The band of the antisymmetric Si-H stretch of SiH2 bonded to Ge and Si (mixed with the Si-H stretch of SiH2 bonded to Si; one mode per cell) at the reacting site after the step Si2H6(g) → Si2H5* + H* (at the two atoms of one dimer (bare Si and bare Ge)) on clean Si(001)-2×1 (2.4 nm² cell) was studied in r2SCAN+rVV10 (remark: the product may have lower forms), where its bond length averaged over the stretching bonds equals 1.485 angstrom, its Cartesian harmonic force constant k coupling the two atoms along their bond equals 16.8 eV/Å² and its contrib. of named motion to band equals 78 %.

The band of the O-H stretch of hydrogen-bonded OH bonded to Si (the 3rd highest in wavenumber of 3 such; one mode per cell) at the reacting site before the step O-H* + HfCl4 → O-HfCl3* + HCl on OH-terminated amorphous SiO2 (4.1 OH nm⁻²) (A_cell = 1.5 nm²) was studied in r2SCAN+rVV10 (remark: one small patch, and a learned potential made the glass), where its bond length averaged over the stretching bonds equals 0.973 angstrom, its Cartesian harmonic force constant k coupling the two atoms along their bond equals 42.7 eV/Å² and its H-bond contact distance between H and O equals 1.70 angstrom.